First-principles data

Within harmonic transition-state theory on optB88-vdW//rev-vdW-DF2, CH2ICH(a) → CH2CH(a) + I(a) on the Mo(110) facet (remark: the same calculation in rev-vdW-DF2 missed its lab check on barriers; no saddle, as the path falls straight to the products; a reactant or product has no intact minimum) is found to have a log10 of the reverse rate constant in s⁻¹ at 300 °C, per site at unit coverages of -12.8.